Computed values

C14H12CaN2O10 [P-1]
functional: r2SCAN+rVV10
average net Bader charge per Ca atom: 1.67 e
average net Bader charge per C atom: 0.28 e
average net Bader charge per O atom: -0.96 e
average net Bader charge per N atom: 0.37 e
average net Bader charge per H atom: 0.27 e

C16H14O5 [P2_1]
functional: r2SCAN+rVV10
average net Bader charge per C atom: 0.25 e
average net Bader charge per H atom: 0.15 e
average net Bader charge per O atom: -1.21 e

CeCa2Tl3Se6 [C2/m]
functional: r2SCAN+rVV10
average net Bader charge per Tl atom: 0.59 e
average net Bader charge per Ca atom: 1.49 e
average net Bader charge per Ce atom: 1.82 e
average net Bader charge per Se atom: -1.09 e

Zn6CuLi [Pmm2]
functional: DFT (r2SCAN)
average net Bader charge per Li atom: 0.84 e
average net Bader charge per Cu atom: -0.18 e
average net Bader charge per Zn atom: -0.11 e

IrCoZr3 [C2/m]
functional: DFT (r2SCAN)
average net Bader charge per Zr atom: 1.28 e
average net Bader charge per Co atom: -1.66 e
average net Bader charge per Ir atom: -2.19 e

In3AgLa6 [P2_1/m]
functional: DFT (r2SCAN)
average net Bader charge per La atom: 0.93 e
average net Bader charge per Ag atom: -1.52 e
average net Bader charge per In atom: -1.36 e

Zn2NiCo [Cmmm]
functional: DFT (r2SCAN)
average net Bader charge per Co atom: -0.09 e
average net Bader charge per Ni atom: -0.21 e
average net Bader charge per Zn atom: 0.15 e

MgSr3Ba6 [P2_1/m]
functional: DFT (r2SCAN)
average net Bader charge per Ba atom: 0.37 e
average net Bader charge per Sr atom: -0.18 e
average net Bader charge per Mg atom: -1.67 e